Simulation summary

Na on Pd's site in amorphous Pd80Si20, mean over sites
functional: r²SCAN
remark: not checked against measurements; a learned potential made the glass; only 1 site gave a value; sites were chosen for an easy hop of the host's atom
binding energy to a neighbouring Pd vacancy (positive if they attract): 0.59 eV